Computed values

1. wurtzite AlN [P63mc], Ca on Al's site next to Zr on Al's site, charge +1, spin 1/2, about C1 symmetry: DD-PBE0 on HSE06 geometries total net spin on aluminum atoms 0.00 electrons, total net spin on calcium atoms 0.05 electrons, total net spin on nitrogen atoms 0.95 electrons, total net spin on zirconium atoms 0.00 electrons
2. α-alumina [R-3c, rhombohedral], calcium–zinc complex (Ca_Al–Zn_Al), spin-1/2 center with charge -1 and roughly C1 symmetry: DD-PBE0 on HSE06 geometries total net spin on aluminum atoms -0.01 electrons, total net spin on calcium atoms 0.01 electrons, total net spin on oxygen atoms 1.00 electrons, total net spin on zinc atoms 0.00 electrons